Simulation summary

crystal  space group  case  functional  remark  result
RhSi  #62  vacancy-assisted Co migration, Rh-site species + V_Rh pair, cell setting with b < a < c  r2SCAN  not checked against measurements  solute-vacancy binding energy (positive if they attract) 0.15 eV
Er-substituted polar orthorhombic ZrO$_{2}$ with Er on 6.25% of cation sites and 1.56% of the O sites vacant to compensate it  -  (111) film with ε$_{xx}$ = ε$_{yy}$ = -2% in the film plane, one Zr$_{30}$Er$_{2}$O$_{63}$ SQS supercell, all polar units switched together via the tetragonal phase  HSE06 on r2SCAN+rVV10 geometries  4f levels left out  calculated band gap (at the transition state) 5.16 eV
diamond-cubic Ge  Fd-3m  B on Ge's site next to N on Ge's site, net spin 0 μB at charge 0 and 1 μB at charge -1  r2SCAN  the pair isn't bound at some charges; from an extrapolated curve; such barriers missed their lab check, and real ones can be far lower  classical capture barrier from the configuration-coordinate curves (electron capture at charge 0) 0.03 eV; classical capture barrier from the configuration-coordinate curves (hole capture at charge -1) 0.27 eV
conversion of [Ag(C$_{3}$H$_{4}$N$_{2}$)(H$_{2}$O)$_{2}$]⁺ plus C$_{3}$H$_{4}$N$_{2}$ to [Ag(C$_{3}$H$_{4}$N$_{2}$)$_{2}$]⁺ plus 2 H$_{2}$O in aqueous medium  -  ligand, in any protonation state: imidazole  PBE0-D3(BJ)/SMD//B3LYP-D4 with 12 explicit outer waters  the same calculation in ωB97M-V/SMD missed its lab check; the method's mean absolute error on like measurements is 3.3 log units  log10 of the binding constant at 25 °C 6.8